[r2SCAN+U] triclinic iron gallium vanadium oxide (Fe2GaV3O12) [P-1]: maximum atomic magnetic moment μ_max = 3.99 μ_B, magnetization = 0.00 T, energy by which FM order is favored over the best competing order = -5 meV per magnetic atom
[r2SCAN meta-GGA] trigonal barium iridium oxide (Ba4Ir9O27) [P-3m1] (remark: the magnetic order is undecided): maximum atomic magnetic moment μ_max = 0.41 μ_B, magnetization = 0.02 T, magnitude of the spin polarisation P at the Fermi energy = 74 %, energy by which FM order is favored over the best competing order = -7 meV per magnetic atom
[r2SCANh] rhombohedral potassium molybdenum oxide (KMoO2) [R-3m]: maximum atomic magnetic moment μ_max = 1.65 μ_B, magnetization = 0.00 T
[r2SCAN meta-GGA] tetragonal calcium gadolinium terbium nitride (CaGd3Tb4N8) [I4/mmm] (remark: 4f moments left out): maximum atomic magnetic moment μ_max = 6.90 μ_B, magnetization = 0.97 T, magnitude of the spin polarisation P at the Fermi energy = 86 %, energy by which FM order is favored over the best competing order = 15 meV per magnetic atom
[r2SCAN+U] Ni37MnO38 [R-3]: maximum atomic magnetic moment μ_max = 4.17 μ_B, magnetization = 0.05 T, energy by which FM order is favored over the best competing order = -108 meV per magnetic atom
[r2SCAN+U+rVV10] orthorhombic MnMoTeO6 [P2_12_12]: maximum atomic magnetic moment μ_max = 4.20 μ_B, magnetization = 0.00 T, energy by which FM order is favored over the best competing order = -10 meV per magnetic atom
[r2SCAN+U] Ni8CrGe7Te8O48 [C2] (remark: the magnetic order is undecided): maximum atomic magnetic moment μ_max = 1.76 μ_B, magnetization = 0.03 T, energy by which FM order is favored over the best competing order = -6 meV per magnetic atom
[r2SCAN meta-GGA] PbTi14Sn4TcO40 [P-1]: maximum atomic magnetic moment μ_max = 1.65 μ_B, magnetization = 0.00 T, energy by which FM order is favored over the best competing order = -3 meV per magnetic atom